First-principles data

Ta3C2 [No. 71]; r2SCAN meta-GGA; bulk modulus: 269 GPa
sellaite (MgF2); r2SCAN meta-GGA; bulk modulus: 105 GPa; vs experimental value: bulk modulus 101.9 GPa (adiabatic)
Mg15PdHf8O32 [No. 1]; r2SCAN meta-GGA; bulk modulus: 140 GPa
LaAg2Al2 [No. 129]; r2SCAN meta-GGA; bulk modulus: 83 GPa